First-principles data

Formula & Symmetry & System & Theory & Remark & Result & experiment \\
\hline
Ga4N2PSb & Cm, No. 8 & - & PBEsol & - & density of electronic states g(E) within roughly 0.2 eV on either side of the Fermi level 0.248 states/eV per atom & - \\
TiAg2In & Fm-3m, No. 225 & - & PBEsol & - & ΔH_f -0.05 eV per atom & - \\
TiNbCAs & P-6m2, No. 187 & - & PET-OMat-S (machine-learned potential) & - & shear modulus (VRH average) 111.2 GPa; VRH-averaged elastic modulus E 277.0 GPa; C11 295.8 GPa; C12 102.3 GPa; C13 137.0 GPa; C33 289.9 GPa & - \\
IrSF & P3m1, No. 156 & - & PBEsol+D3(BJ)-ATM+SOC & - & minimum optical phonon frequency ω_min at the Γ point (imaginary modes negative) 232.2 cm-1 & - \\
WMoRu5Ir & Amm2, No. 38 & - & HSE06 & - & density of electronic states g(E) within roughly 0.2 eV on either side of the Fermi level 0.604 states/eV per atom & - \\
Mg2SiGeSb4 & I-4, No. 82 & - & LDA & - & bulk modulus B_0 48 GPa & - \\
In2AlGaAs2Sb2 & Pm, No. 6 & - & PBEsol & - & Debye temperature Θ_D from the average sound velocity 248.9 K & - \\
Fe2CrCSn & P4/mmm, No. 123 & - & HSE06 & doubtful & ΔH_f 0.16 eV per atom & - \\
Au2SnSb & R-3m, No. 166 & - & rMS-RPBEl & - & ΔH_f -0.14 eV per atom & - \\
yavapaiite-type BaHfP2O8 & - & -1.5% uniaxial strain along [001] & r2SCAN & - & unit cell dimension a 8.589 Å; b-axis lattice constant 5.331 Å; c-axis length 7.772 Å; volumetric mass density 4.727 g/cc; mean distance to the closest neighbouring atom 1.677 Å; minimum distance from P to its nearest neighbors 1.508 Å & - \\
Sc2In3Ga3N8 & P3m1 & - & PBEsol & without LO-TO splitting & maximum zone-center phonon frequency (no LO-TO splitting) 687 cm-1 & - \\
Ba3NF3 & P21/m & - & HISS+SOC & - & cell volume per atom 22.7 A^3/atom & - \\
TiPt2S2Se4 & P3m1, No. 156 & -1.5% biaxial strain in the (0001) plane, other dimensions held & rVV10 & - & density of electronic states g(E) within roughly 0.2 eV on either side of the Fermi level 0.280 states/eV per atom; total energy per atom referenced to zero strain 5.635 meV per atom; half-trace of the in-plane stress tensor (compression negative) -2.902 GPa & - \\
Ba2SrZn & P4/mmm, No. 123 & - & PET-MAD-S 1.6 (machine-learned potential) & - & bulk modulus B_0 13 GPa & - \\
K2TiTeO6 & Fm-3m, No. 225 & - & LDA+U & without LO-TO splitting & maximum zone-center phonon frequency (no LO-TO splitting) 842 cm-1 & - \\
ErScO2 & R-3m, No. 166 & - & PBEsol & - & density of electronic states g(E) within roughly 0.2 eV on either side of the Fermi level 1.875 states/eV per atom; Fermi velocity averaged over the Fermi surface 0.647 10⁵ m/s; spin polarisation near the Fermi level -90.86 %; largest local magnetic moment (spin contribution) 2.646 Bohr magnetons & - \\
RuPb2 & I4/mcm, No. 140 & at 4.5 GPa & r2SCAN & - & unit cell dimension a 6.558 Å; c-axis length 5.846 Å; volumetric mass density 13.62 g/cc; mean distance to the closest neighbouring atom 2.851 Å; minimum distance from Ru to its nearest neighbors 2.851 Å; maximum first-shell Ru–neighbour separation r_max 2.923 Å & - \\
Nd2PSb & P4/mmm, No. 123 & - & MACE-MPA-0 (machine-learned potential) & not the ground state & minimum optical phonon frequency ω_min at the Γ point (imaginary modes negative) 55.08 cm-1 & - \\
TaV3Pt4Al4 & P-43m, No. 215 & - & PET-OMat-S (machine-learned potential) & - & shear modulus (VRH average) 52.51 GPa; VRH-averaged elastic modulus E 140.8 GPa; highest zone-center phonon frequency of the computed cell 333.0 cm-1; energy of mixing ΔE_mix (reference states: TaPtAl and VPtAl, both in space group F-43m) 5.880 meV per atom; Poisson's ratio from the Hill-averaged bulk and shear moduli 0.341; longitudinal sound speed in the polycrystalline material 4.738 km/s & - \\
CuC2N2Se2 & P-1, No. 2 & on the lattice of CuC2N2S2 & r²SCAN+D3(BJ) & without LO-TO splitting & maximum zone-center phonon frequency (no LO-TO splitting) 2194 cm-1 & - \\
L12 titanium trialuminide & - & - & r2SCAN & - & volumetric mass density 3.456 g/cc; mean distance to the closest neighbouring atom 2.797 Å; unit cell dimension a 3.956 Å; Al-site bond length averaged over the 12 nearest neighbours 2.797 Å & a = 3.967 Å (metastable L1_2, AuCu3 type, made by mechanical alloying); TiAl3 (I4/mmm): density 3.35 g/cm³ \\
ZrTa2Rh9 & P-3m1, No. 164 & - & PET-OMat-S (machine-learned potential) & - & shear modulus (VRH average) 138.0 GPa; VRH-averaged elastic modulus E 348.0 GPa; highest zone-center phonon frequency of the computed cell 237.5 cm-1; energy of mixing ΔE_mix (reference states: TaRh3 and ZrRh3, both in space group Pm-3m) -5.070 meV per atom; Poisson's ratio from the Hill-averaged bulk and shear moduli 0.261; longitudinal sound speed in the polycrystalline material 5.783 km/s & - \\
Ga4SbAs3 & P-43m & - & SOGGA & doubtful: the gap is so narrow that the bands may be crossed or inverted & computed direct gap E_g,dir 0.060 eV & GaAs0.75Sb0.25 (alloy, F-43m): band gap 1.08 eV (film, 300 K, photoemission) \\
In4GaAsSb4 & R3m, No. 160 & at 4.5 GPa & PET-OMat-S (machine-learned potential) & - & minimum optical phonon frequency ω_min at the Γ point (imaginary modes negative) 18.15 cm-1 & - \\
ZrNb2WS8 & P3m1 & - & rVV10 & - & minimum optical phonon frequency ω_min at the Γ point (imaginary modes negative) 13.19 cm-1 & - \\
TeSeO6 & R-3, No. 148 & +2.4% uniaxial strain along [0001] & AM05 & - & computed direct gap E_g,dir 1.054 eV & - \\
Be2Zn3S4Se & I-4m2, No. 119 & - & r²SCAN+D4 & - & cell volume per atom 17.8 A^3/atom & - \\
OsAu5 & Cmmm, No. 65 & - & HSE06 & - & computed bandgap 0.00 eV & - \\
cristobalite-type PNO & I2_12_12_1, No. 24 & +0.8% uniaxial strain along [100] & HSE06 & - & computed bandgap 6.76 eV & - \\
MgCd2Hg2Se5 & I-4m2, No. 119 & -3.6% uniaxial strain along [110] & PBEsol & - & total energy per atom referenced to zero strain 2.557 meV per atom; axial stress under uniaxial loading (tensile positive) -0.757 GPa & - \\
Bi2Sb2S3Te3 & R-3m, No. 166 & - & r²SCAN+D3(BJ) & - & cell volume per atom 29.2 A^3/atom & - \\
GeMoTe3 & R-3 & - & optB88-vdW & - & magnetic moment 0.50 μ_B/atom & - \\